DFT results

- Zr3O (space group R-3c): r2SCAN+rVV10 E_f -1.55 eV per atom
- Al₅Ti₃ (space group Pmmm, orthorhombic): r2SCAN E_f -0.45 eV per atom
- nickel(IV) oxide (NiO₂) (space group Pa3̄, cubic): r2SCAN E_f -0.73 eV per atom
- InLaBa₂Se₅ (space group Cmc2₁, orthorhombic): r2SCAN+rVV10 E_f -1.95 eV per atom